DFT results

compound & symmetry & method & remark & result \\
\hline
NaSmSe2 & R-3m & HSE06 & 4f levels left out & calculated bandgap energy 2.52 eV \\
ScHI2 & R3m & r2SCAN+D4 & - & volumetric mass density 5.18 g/cm^3; signed distance to the hull of all other phases (positive above) 48 meV atom⁻¹ \\